{"formula": "Sb8Se5STe6", "sg": "Cm", "case": "-1.5% uniaxial strain along [100]", "xc": "rev-vdW-DF2", "volume per atom [A^3/atom]": 29}
{"formula": "orthorhombic Ge6 S2 Se3 Sn1 Te2", "sg": "Imm2", "case": "external pressure of 2 GPa", "xc": "PET-MAD-S 1.6 (machine-learned potential)", "volume per atom [A^3/atom]": 24}
{"formula": "BaRu3Cu2", "sg": "P6/mmm", "xc": "MACE-MPA-0 (machine-learned potential)", "single-crystal elastic constant C44 [GPa]": 60.87, "Voigt-Reuss-Hill Poisson ratio ν_VRH": 0.329, "polycrystalline P-wave velocity [km/s]": 4.389, "shear sound speed (polycrystalline) [km/s]": 2.218, "ΘD (elastic) [K]": 282.6}
{"formula": "MnPt6Ni5", "sg": "Immm", "xc": "N12", "remark": "doubtful: it includes the strain energy of another functional's geometry", "ΔEf [eV/atom]": -0.1}
{"formula": "HgPbZn2Te4", "sg": "C2/m", "xc": "N12", "average DOS within approximately ±0.2 eV of the Fermi level [states/eV per atom]": 0.374}
{"formula": "orthorhombic C1 Ge3", "sg": "Imm2", "xc": "vdW-DF-cx", "volume per atom [A^3/atom]": 18}
{"formula": "trigonal As1 B1 Ca1 O5", "sg": "P3₁21", "case": "with the lattice vectors of CaBPO₅", "xc": "GGA-PBEsol", "remark": "doubtful", "hole effective mass (harmonic mean over directions) [m0]": 1.361}
{"formula": "tetragonal In4 Mn1 Ni5", "sg": "P4/mmm", "xc": "r²SCAN", "total magnetic moment per atom [μB per atom]": 0.5}
{"formula": "monoclinic Al3 Ce1 In5 Pd2", "sg": "Cm", "case": "(100) in-plane biaxial strain of -1.5%", "xc": "r²SCAN", "total magnetic moment per atom [μB per atom]": 0.1}
{"formula": "C10H10Br4N2Pt", "sg": "C2/m", "xc": "PET-MAD-S 1.6+D3(BJ) (machine-learned potential)", "remark": "without LO-TO splitting", "top zone-centre optical mode [cm-1]": 3238}
{"formula": "monoclinic bismuth(III) sulfide", "sg": "P2₁/m", "xc": "optPBE-vdW", "median energy of optical transitions [eV]": 3.329}
{"formula": "MgLa2Co2", "sg": "Cmmm", "case": "+2.4% uniaxial strain along [001], other dimensions held", "xc": "BEEF-vdW", "average DOS within approximately ±0.2 eV of the Fermi level [states/eV per atom]": 1.057, "spin polarization around the Fermi energy [%]": -27.99, "largest atomic spin magnetic moment [μ_B]": 0.994}
{"formula": "AgAuCaO2", "sg": "C2/c", "xc": "WC", "computed Eg^dir [eV]": 1.379}
{"formula": "triclinic C₁₂H₄P₂Se₂", "sg": "P1̄", "case": "external pressure of 4 GPa", "xc": "HSEsol", "computed Eg^dir [eV]": 0.875}
{"formula": "orthorhombic ordered MoS₀.₅Se₁.₅", "sg": "Pmm2", "xc": "r2SCAN+D3(BJ)", "computed band gap [eV]": 0.8}
{"formula": "RuRhNiCo", "sg": "Cmm2", "xc": "PET-OMat-S (machine-learned potential)", "volume per atom [A^3/atom]": 13}